SevenNet-l3i5 (machine-learned potential) predicts that Zr4C2NO (Imma) has an E_f of -1.5 eV/atom. HSE06 gives NbNi2CoAl2 (Pmma) an E_f of -0.4 eV/atom. PET-MAD-S 1.6 (machine-learned potential) predicts that Mg2Cu2PAs (P-6m2) has a polycrystalline shear modulus in the Voigt-Reuss-Hill approximation of 17.71 GPa, a polycrystalline Young's modulus (Hill) of 49.52 GPa, an elastic constant C11 of 166.0 GPa, an elastic constant C12 of 115.1 GPa, an elastic constant C13 of 32.71 GPa and an elastic constant C33 of 100.3 GPa. PBEsol predicts that CuIn2AsSe2 (#119) has a polycrystalline shear modulus in the Voigt-Reuss-Hill approximation of 23.36 GPa, a polycrystalline Young's modulus (Hill) of 62.05 GPa, an elastic constant C11 of 100.0 GPa, an elastic constant C12 of 31.84 GPa, an elastic constant C13 of 50.08 GPa and an elastic constant C33 of 77.13 GPa. LDA predicts that V7Cu (#139) has an electronic DOS in a window of about ±0.2 eV centered on the Fermi energy of 1.235 states/eV per atom. PBEsol predicts that WFe2Zn (#123) has a cell volume per atom of 12 Å³ per atom. HSE06 gives ordered FrNa0.5Li0.5Se (#115) a calculated energy gap of 2.7 eV. r²SCAN+rVV10 gives Ag2CuSn (#123) a cell volume per atom of 17 Å³ per atom. CAM-B3LYP predicts that C2H4FNS (P-1) (at 3 GPa) (remark: doubtful: the step to a band edge, which was taken from another method's bands, may not hold here) has a calculated energy gap of 6.9 eV. PBEsol gives Mg2AgGaSeS3 (#8) a polycrystalline shear modulus in the Voigt-Reuss-Hill approximation of 18.60 GPa, a polycrystalline Young's modulus (Hill) of 50.67 GPa, a Poisson's ratio (Voigt–Reuss–Hill average) of 0.362, a longitudinal acoustic velocity (polycrystalline average) of 4.819 km s⁻¹ and a polycrystalline transverse sound velocity of 2.243 km s⁻¹. EAM (force field) gives FeCo4Pt (#191) (+3% shear strain between [0001] and [11-20]) an elastic strain energy of 1.055 meV/atom and a shear stress τ of 0.972 GPa. PBEsol predicts that LuMoO4 (#15) has a magnetic moment of 0.2 μB/atom. MACE-MPA-0 (machine-learned potential) gives La3Cd2Sn2 (#71) a cell volume per atom of 31 Å³ per atom. HSE06+D3(BJ) gives C6H3F3 (#15) a calculated E_g^dir of 5.662 eV. r2SCAN predicts that RuAuP (#216) has an electronic DOS in a window of about ±0.2 eV centered on the Fermi energy of 0.537 states/eV per atom, an average v_F of 4.779 10⁵ m/s, a polycrystalline shear modulus in the Voigt-Reuss-Hill approximation of 35.84 GPa, a polycrystalline Young's modulus (Hill) of 101.3 GPa, an elastic constant C11 of 262.0 GPa and an elastic constant C12 of 163.0 GPa. LDA gives CaPbTe2 (#123) an E_f of -1.0 eV/atom. PET-OMAD-S (machine-learned potential) predicts that W2GaC (#160) (remark: without LO-TO splitting) has a highest-frequency Γ mode without LO–TO splitting of 698 cm^-1. vdW-DF2 predicts that ordered Zr0.5Ti0.5S0.5Se1.5 (#6) (remark: doubtful: it includes the strain energy of another functional's geometry) has an E_f of -1.3 eV/atom. r²SCAN+D3(BJ) predicts that silver aluminum sulfide (#84) has a reciprocal of the direction-averaged inverse hole effective mass of 0.801 m_0. HSE06 gives K2H4SnS2O10 (#2) a calculated E_g^dir of 4.847 eV. evGW@r²SCAN predicts that W2CrSe4Te2 (#156) (+0.75% biaxial strain in the (0001) plane) has a calculated energy gap of 0.6 eV. LAK predicts that KH2PO3S (#8) (+2% biaxial strain in the (001) plane) has an average electron effective mass of 0.45 m_0. r2SCAN gives LiSb3O4Br2 (#38) (+2% biaxial strain in the (100) plane, other dimensions held) an average electron effective mass of 0.54 m_0. HSE06 predicts that IrCo3Ni (Imm2) (remark: doubtful: it includes the strain energy of another functional's geometry) has an E_f of 0.0 eV/atom.